Computed values

crystal; symmetry; case; measured; theory; VBM depth below vacuum [eV]
KHO; P21/c, No. 14; (010) surface, 5.9 Å film; -; r2SCAN+rVV10; 3.99
alpha-rubidium telluride; Pnma, No. 62; (010) surface, 5.5 Å film; Rb2Te (phase not stated): ionisation energy 3.7 eV (photoemission threshold); optB88-vdW; 2.76
LiCN; Pnma; (010) surface, 9.1 Å film; -; TASK; 8.04
NaGaAs; C2/m, No. 12; (001) surface, 14.2 Å film; -; TASK; 2.40